Calculated properties

am-InGaZnO$_{4}$, O atom (bonded to 2 In, 1 Ga and 1 Zn; 3.57 Å from the defect) at interstitial H (charge +1; as a hydroxyl; nearest metals Ga at 2.4 Å, Ga at 2.7 Å, Zn at 2.7 Å, Ga at 2.8 Å and Ga at 3.2 Å)
functional: DFT-r2SCAN
remark: such values missed their lab check; a learned potential made the glass; includes a lasting rearrangement of the glass
oxygen-17 quadrupolar coupling C_Q: -2.91 MHz
asymmetry parameter of the nuclear quadrupole interaction: 0.71